Calculations on Sr2Tl2NP in Pmmm with r²SCAN yield a longest Sr–neighbour distance in the first coordination sphere of 3.376 Å.
With GGA-PBEsol, we obtain for ordered Ba0.5Sr0.5TiO3 in Amm2 a longest Sr–neighbour distance in the first coordination sphere of 2.910 Å.
With GGA-PBE, we obtain for BaSrZrTiO6 in Pmmm (-0.8% uniaxial strain along [010]) a longest Sr–neighbour distance in the first coordination sphere of 2.894 Å and an average lateral strain of 0.198 %.
Calculations on SrTaP2Cl in Ima2 (+3.6% isotropic strain within the (001) plane) with GGA-PBEsol yield a longest Sr–neighbour distance in the first coordination sphere of 3.661 Å and a perpendicular strain ε⊥ along the (001) normal of -5.003 %.
With r²SCAN, we obtain for SrTiNi2Zn in Amm2 (+1% isotropic strain within the (001) plane) a longest Sr–neighbour distance in the first coordination sphere of 3.345 Å and a perpendicular strain ε⊥ along the (001) normal of -0.981 %.
Calculations on Sr2HfTiO6 in Amm2 (-2.4% biaxial strain in the (010) plane) with GGA-PBEsol yield a longest Sr–neighbour distance in the first coordination sphere of 3.006 Å and a perpendicular strain ε⊥ along the (010) normal of 1.683 %.
Calculations on Ba2SrTi3O9 in Pmm2 (uniaxial strain ∥ [001]: -2.4%) with GGA-PBE yield a longest Sr–neighbour distance in the first coordination sphere of 3.449 Å and an average lateral strain of 0.539 %.
With GGA-PBE, we obtain for SrAl2TiO6 in Imm2 (-1% isotropic strain within the (010) plane) a longest Sr–neighbour distance in the first coordination sphere of 2.476 Å and a perpendicular strain ε⊥ along the (010) normal of 1.111 %.
With r²SCAN, we obtain for SrCaSi in Pnma (+1% biaxial strain in the (001) plane) a longest Sr–neighbour distance in the first coordination sphere of 3.835 Å and a perpendicular strain ε⊥ along the (001) normal of -0.800 %.
Calculations on SrPbHfTiO6 in Pmm2 with GGA-PBEsol yield a longest Sr–neighbour distance in the first coordination sphere of 3.102 Å.
With r²SCAN, we obtain for SrCa3Zn2N4 in Amm2 a longest Sr–neighbour distance in the first coordination sphere of 2.596 Å.
With GGA-PBE, we obtain for Sr2TiPbO6 in Amm2 (at 12 GPa) a longest Sr–neighbour distance in the first coordination sphere of 2.877 Å and a relative volume variation of -9.589 %.
With GGA-PBEsol, we obtain for ordered SrCuSi0.5Ge0.5 in Pmm2 (-1% isotropic strain within the (001) plane) a longest Sr–neighbour distance in the first coordination sphere of 3.365 Å and a perpendicular strain ε⊥ along the (001) normal of 0.965 %.
With GGA-PBE, we obtain for SrPbHf2O6 in Pmm2 (+3% biaxial strain in the (001) plane) a longest Sr–neighbour distance in the first coordination sphere of 3.117 Å and a perpendicular strain ε⊥ along the (001) normal of -1.690 %.
With GGA-PBEsol, we obtain for SrTiGeO5 in P2_1/c (+2.4% isotropic strain within the (001) plane) a longest Sr–neighbour distance in the first coordination sphere of 2.607 Å and a perpendicular strain ε⊥ along the (001) normal of -1.629 %.
With GGA-PBE, we obtain for Sr2OI2 in Ibam (+0.5% isotropic strain within the (100) plane) a longest Sr–neighbour distance in the first coordination sphere of 2.399 Å and a perpendicular strain ε⊥ along the (100) normal of -0.880 %.